DFT (r2SCAN) gives GaAlNAs [P3m1] a D(E) averaged from about 0.2 eV below to about 0.2 eV above E_F of 0.096 states/eV per atom.

r2SCAN+D3(BJ) predicts that monoclinic CGePb2 [Cm] has a D(E) averaged from about 0.2 eV below to about 0.2 eV above E_F of 0.166 states/eV per atom.

DFT (LDA) predicts that hexagonal BaCu [P6_3/mmc] has a D(E) averaged from about 0.2 eV below to about 0.2 eV above E_F of 0.652 states/eV per atom.

DFT (r2SCAN) gives hexagonal Ir2Si [P6_3/mmc] a D(E) averaged from about 0.2 eV below to about 0.2 eV above E_F of 0.463 states/eV per atom.